First-principles data

Q: What does r2SCAN+U give for the (112̄) face of calcium tungsten fluoride CaWF₅ in C2/c (terminated by 2 F, with F beneath, from the bulk band edges)?
A: The VBM depth below vacuum is 5.85 eV.

Task: estimate the r2SCAN+rVV10 on a learned potential's paths result for Ba migration by the vacancy mechanism in BaLa3Se4 in P63/mmc (path: the easiest).
Answer: Em 1.14 eV

Task: estimate the r2SCAN meta-GGA result for the (100) surface of Hf2GaSb3 in P-4m2 (ending in half a plane of HfSb2 over HfGaSb).
Answer: mean in-plane tensile surface stress 1.1 N/m

Task: estimate the r2SCAN meta-GGA result for the (100) face of cadmium beryllium oxide Cd₂BeO₃ in Cmc2₁ (O-terminated, with Cd beneath, from the bulk band edges).
Answer: VBM depth below vacuum 5.74 eV

Q: What does r2SCAN meta-GGA give for a random alloy of CaAg0.25Pt0.75Sb in Pnma?
A: The ΔH_mix is 29.6 meV atom⁻¹, the interaction parameter of mixing Ω_mix is 0.473 eV per shared site, the net spin moment ms is 0.00 μ_B/atom, the ρ is 8.10 g/cc and the excess volume relative to Vegard's law is -0.3 %.

Task: estimate the r2SCAN meta-GGA result for boron at a substitutional site neighboring arsenic at a substitutional site in Ge.
Answer: lowest energy found at a separation of 4.01 Å relative to the nearest-neighbor pair (charge state 0) -0.01 eV, lowest energy found at a separation of 4.71 Å relative to the nearest-neighbor pair (charge state 0) 0.02 eV and lowest energy found at a separation of 5.68 Å relative to the nearest-neighbor pair (charge state 0) 0.06 eV

Q: What does r2SCAN meta-GGA give for the (111̄) face of K₄B₁₀O₁₉H₄ in C2/c (K-terminated, with half a layer of K₂H₂ and O beneath, from the bulk band edges)?
A: The electron affinity (EA) is -0.04 eV.

Task: estimate the r2SCAN+rVV10 with HSE06 band edges result for indium on the yttrium site in yttrium scandium indium selenide YSc₂In₃Se₆ in C2/m (in the growth that favours it most) (remark: further charges may be stable).
Answer: defect formation energy of the 0 charge state for EF at the valence band edge 0.51 eV, defect formation energy of the -1 charge state for EF at the valence band edge 0.63 eV and defect formation energy of the -2 charge state for EF at the valence band edge 0.75 eV